{"formula": "Ca6Zn5Ga", "sg": "Cmmm", "case": "neutral Zn vacancy (site 1 of 3), 36-atom cell", "xc": "HISS", "DOS near EF (about ±0.4 eV) [states/eV per atom]": 0.491}
{"formula": "Ta4WTiC6", "sg": "P3m1", "case": "Zr substituting for Ta (site 2 of 4), 1 in 16", "xc": "r2SCAN", "DOS near EF (about ±0.4 eV) [states/eV per atom]": 0.300}
{"formula": "ZnCu₂GeS₂Te₂", "sg": "Fmm2, #42", "case": "Zn_Ge[0] defect, 32-atom cell", "xc": "SOGGA", "DOS near EF (about ±0.4 eV) [states/eV per atom]": 0.271}
{"formula": "SnSi₄Ge₅", "sg": "R3m, #160", "case": "Al_Si defect (site 1 of 4), 1 in 16", "xc": "r2SCAN+SOC", "DOS near EF (about ±0.4 eV) [states/eV per atom]": 0.085}
{"formula": "YLaGeSe", "sg": "R3m, #160", "case": "Sb_Ge defect, 1 in 7", "xc": "vdW-DF3-opt2", "DOS near EF (about ±0.4 eV) [states/eV per atom]": 0.244}
{"formula": "Ni₃Pd₃Co₄", "sg": "P3m1, #156", "xc": "r2SCAN", "DOS near EF (about ±0.4 eV) [states/eV per atom]": 0.989, "DOS spin polarization near EF [%]": -70.08, "maximum local spin moment [μ_B]": 2.135}
{"formula": "Li3Zn5Ag6", "sg": "Amm2", "xc": "AM05", "DOS near EF (about ±0.4 eV) [states/eV per atom]": 0.286}
{"formula": "ZnNiAs", "sg": "F4̄3m, #216", "case": "Al_Zn defect, 1 in 8", "xc": "LDA", "DOS near EF (about ±0.4 eV) [states/eV per atom]": 0.382}
{"formula": "AlRu₆Zr₅", "sg": "C2/m, #12", "case": "Hf_Zr defect (site 3 of 3), 1 in 10", "xc": "optB88-vdW", "DOS near EF (about ±0.4 eV) [states/eV per atom]": 0.300}
{"formula": "Ag₅MgSr", "sg": "I4̄m2, #119", "xc": "BEEF-vdW", "DOS near EF (about ±0.4 eV) [states/eV per atom]": 0.362}
{"formula": "Ir₇Nb", "sg": "Fm3̄m, #225", "case": "v_Ir[0] defect (next to 10 Ir and 2 Nb), 32-atom cell", "xc": "PBEsol", "DOS near EF (about ±0.4 eV) [states/eV per atom]": 0.799}
{"formula": "TaVCSi", "sg": "P3̄m1, #164", "case": "N_C defect (next to 6 V), 1 in 8", "xc": "HSE06", "DOS near EF (about ±0.4 eV) [states/eV per atom]": 0.327}
{"formula": "SrNbO3", "sg": "I4/mcm", "case": "neutral O vacancy (6-fold site), 40-atom cell", "xc": "r2SCAN", "DOS near EF (about ±0.4 eV) [states/eV per atom]": 0.299}
{"formula": "Hf2WTiO8", "sg": "C2", "xc": "r2SCAN", "DOS near EF (about ±0.4 eV) [states/eV per atom]": 0.290, "DOS spin polarization near EF [%]": 83.93, "maximum local spin moment [μ_B]": 0.884}
{"formula": "Ni3Sn2", "sg": "C2/m", "xc": "r2SCAN-L", "DOS near EF (about ±0.4 eV) [states/eV per atom]": 0.559}
{"formula": "Ga₂CuAu₂", "sg": "Fmm2, #42", "xc": "BEEF-vdW", "DOS near EF (about ±0.4 eV) [states/eV per atom]": 0.301}
{"formula": "W₃TaS₄Se₄", "sg": "Cm, #8", "case": "As_Se defect (site 4 of 4), 1 in 8", "xc": "HSE06+D3(BJ)", "DOS near EF (about ±0.4 eV) [states/eV per atom]": 0.194}
{"formula": "Hf₃Ge₂", "sg": "P4/mbm, #127", "case": "Sb_Ge defect, 1 in 12", "xc": "r2SCAN+SOC", "DOS near EF (about ±0.4 eV) [states/eV per atom]": 0.587}
{"formula": "CsCl-type HgCa", "sg": "Pm3̄m, #221", "xc": "PBEsol", "DOS near EF (about ±0.4 eV) [states/eV per atom]": 0.587}
{"formula": "SnAu₂Ca₅", "sg": "Fmmm, #69", "case": "Pt_Au defect, 1 in 8", "xc": "r2SCAN", "DOS near EF (about ±0.4 eV) [states/eV per atom]": 0.580}
{"formula": "CsCl-type AlSc", "xc": "HSE03", "DOS near EF (about ±0.4 eV) [states/eV per atom]": 0.385}
{"formula": "Ga₂Ni₂Ba", "sg": "Cmcm, #63", "case": "v_Ba[0] defect, 30-atom cell", "xc": "HSE06", "DOS near EF (about ±0.4 eV) [states/eV per atom]": 0.465}
{"formula": "NiPdGe", "sg": "P4/nmm, #129", "case": "Pb_Pd defect, 1 in 8", "xc": "HSE06", "DOS near EF (about ±0.4 eV) [states/eV per atom]": 0.303}
{"formula": "NbTa₂TiC₄", "sg": "P4/mmm, #123", "case": "Ti_Ta[0] defect, 32-atom cell", "xc": "r2SCAN+SOC", "DOS near EF (about ±0.4 eV) [states/eV per atom]": 0.304}